First-principles data

Crystal & Symmetry & Case & Functional & Remark & Result \\
\hline
cubic CoSi$_{2}$ (cobalt disilicide) & Fm$\bar{3}$m & free-standing (111) nanofilm (thickness 0.61 nm), 6-atomic-layer slab, Si-terminated on both sides, unrelaxed spacing of 0.77 Å to the subsurface Co layer, T = 300 K, transport along [10$\bar{1}$], projected onto atomic spheres & DFT (r2SCAN) & - & fraction of the ballistic conductance carried by layer 1 from the top (Si) 6.5 %; fraction of the ballistic conductance carried by layer 2 from the top (Co) 38.9 %; fraction of the ballistic conductance carried by layer 3 from the top (Si) 4.6 % \\
cubic RuAl (ruthenium aluminide) & Pm$\bar{3}$m & isolated [111] wire in vacuum, 0.96 nm in diameter,, 28 atoms per unit cell, composition Al$_{14}$Ru$_{14}$, T = 300 K, transport along the wire axis, projected onto atomic spheres & DFT (r2SCAN) & magnetic here, unlike the bulk, perhaps spuriously; functionals differ widely on its moments & relative contribution of under-coordinated atoms to the ballistic conductance 81.0 % \\
tetragonal CuAl$_{2}$ (copper dialuminide) & I4/mcm & free-standing (110) nanofilm (thickness 3.96 nm), 37 atomic planes thick, aluminum outermost on each side, initially 1.35 Å from the aluminum plane beneath, conduction along [001] at 300 K, decomposed by atomic-sphere weights & DFT (r2SCAN) & - & fraction of the ballistic conductance carried by layer 19 from the top (Cu) 6.0 % \\
hexagonal Ru (ruthenium metal) & P6$_{3}$/mmc & free-standing (0001) nanofilm (thickness 1.71 nm), thickness: 8 atomic layers, top-side adsorbate: ordered H at 7.9 atoms/nm², temperature: 300 K, transport direction: [11$\bar{2}$0], partitioning: atomic-sphere projection & DFT (r2SCAN) & - & ballistic conductance fraction on the H adatoms 0.1 %; relative contribution of atomic layer 1 from the top to the ballistic conductance 16.0 %; relative contribution of atomic layer 2 from the top to the ballistic conductance 10.9 %; relative contribution of atomic layer 3 from the top to the ballistic conductance 10.4 %; relative contribution of atomic layer 4 from the top to the ballistic conductance 11.9 %; relative contribution of atomic layer 5 from the top to the ballistic conductance 11.4 % \\
cubic Cu (copper) & Fm$\bar{3}$m & isolated [100] wire in vacuum, 0.75 nm in diameter,, periodic cell of 14 atoms, current parallel to the wire at 300 K, weighted by atomic-sphere projections & DFT (r2SCAN) & - & relative contribution of under-coordinated atoms to the ballistic conductance 86.0 % \\
Ir & Fm-3m & free-standing 1.78 nm thick (111) film, 8 atomic layers, with 7.8 O atoms/nm² adsorbed in an ordered layer on the top face, 300 K, current along [10-1], by projection on atomic spheres & DFT (r2SCAN) & - & relative contribution of atomic layer 6 from the top to the ballistic conductance 11.1 %; relative contribution of atomic layer 7 from the top to the ballistic conductance 13.6 %; relative contribution of atomic layer 8 from the top to the ballistic conductance 15.7 % \\
cubic CoSi (cobalt monosilicide) & P2$_{1}$3 & free-standing (100) nanofilm (thickness 1.75 nm), projected on atom-centered spheres, at 300 K, transport along the better-conducting in-plane <100> axis, 32 atomic layers thick, two Co/Si surfaces each cut 0.87 Å above the adjacent Co/Si layer & DFT (r2SCAN) & magnetic here, unlike the bulk, perhaps spuriously; functionals differ widely on its moments & fraction of the ballistic conductance carried by layer 19 from the top (Si) 0.2 %; fraction of the ballistic conductance carried by layer 20 from the top (Co) 3.1 %; fraction of the ballistic conductance carried by layer 21 from the top (Co) 5.3 %; fraction of the ballistic conductance carried by layer 22 from the top (Si) 0.3 %; fraction of the ballistic conductance carried by layer 23 from the top (Si) 0.4 %; fraction of the ballistic conductance carried by layer 24 from the top (Co) 7.1 % \\
orthorhombic NiSi (nickel monosilicide) & Pnma & isolated [010] wire in vacuum, 1.65 nm in diameter,, 60 atoms per unit cell, composition Ni$_{30}$Si$_{30}$, T = 300 K, transport along the wire axis, projected onto atomic spheres & DFT (r2SCAN) & partly reconstructed from the ideal cut & relative contribution of under-coordinated atoms to the ballistic conductance 57.0 % \\